Calculated properties

Calculations on ordered Ba0.5Ca1.5Ge (space group Pmc2_1, no. 26) with HISS+SOC yield a theoretical bandgap of 0.81 eV.
With HISS, we obtain for a (10-10) film of YPt2Sn (about 12 Å thick) an electronic density of states near the Fermi level (within about 0.2 eV) of 0.318 states/eV per atom.